Compound	Symmetry	Theory	Electron MFP at 300 K [nm]
ThCr2Si2-type LaCo2Si2	-	phonons alone in PBEsol, at 300 K	8.0
CsCu4P2	Cmmm	phonons alone in PBEsol, at 300 K	7.6
ZrCuSn	P6_3mc	phonons alone in PBEsol, at 300 K	5.7
La3ThAs4	Pm-3m	phonons alone in PBEsol, at 300 K	12.0
LuSiS	P4/nmm	phonons alone in PBEsol, at 300 K	9.1
KSr2Cu2Br2	P-6m2	phonons alone in PBEsol, at 300 K	12.3
PdAlO2	R-3m	phonons alone in PBEsol, at 300 K	62.5
Zr6TcAs2	P-62m	phonons alone in r²SCAN, at 300 K	1.7
NbIr3	Pm-3m	phonons alone in PBEsol, at 300 K	19.1
LaGaAl	P-6m2	phonons alone in PBEsol, at 300 K	4.4
beta-LiAl	-	phonons alone in PBEsol, at 300 K	12.2
ordered Mg0.5Zn0.5Pd	P4/mmm	phonons alone in PBEsol, at 300 K	30.3
Mg2In	P-62m	phonons alone in PBEsol, at 300 K	11.6
LaIn3	Pm-3m	phonons alone in PBEsol, at 300 K	8.4
LiAg2	I4/mmm	phonons alone in PBEsol, at 300 K	24.5
Y2InH2	I4/mmm	phonons alone in PBEsol, at 300 K	10.2
Ti2TaRu	Fm-3m	phonons alone in PBEsol, at 300 K	2.6
HfCuSiAs	P4/nmm	phonons alone in PBEsol, at 300 K	18.3
HfBH	R-3m	phonons alone in PBEsol, at 300 K	34.7
MgPdAg2	P4/mmm	phonons alone in PBEsol, at 300 K	41.6
KZn2Sb2	I4/mmm	phonons alone in PBEsol, at 300 K	6.5
Ti4C	R-3m	phonons alone in PBEsol, at 300 K	3.7
InNbS2	P-6m2	phonons alone in PBEsol, at 300 K	7.2
TaIn5S2	P-6m2	phonons alone in PBEsol, at 300 K	6.9
Ta2AlC MAX phase	P63/mmc	phonons alone in PBEsol, at 300 K	10.8
LiCu2	P-3m1	phonons alone in PBEsol, at 300 K	20.2
Hf2SnN MAX phase	P6_3/mmc	phonons alone in PBEsol, at 300 K	8.3
L12 TaRh3	-	phonons alone in PBEsol, at 300 K	14.0
CoGe	P-62m	phonons alone in PBEsol, at 300 K	19.1
MoTc2Si	Fm-3m	phonons alone in r²SCAN, at 300 K	5.1
Li2PtGa	F-43m	phonons alone in PBEsol, at 300 K	10.8
TiP	P63/mmc	phonons alone in PBEsol, at 300 K	4.3